Simulation summary

Heusler Rh2MnSn (Fm-3m) was studied in r²SCAN, where its energy of formation equals -0.6 eV per atom.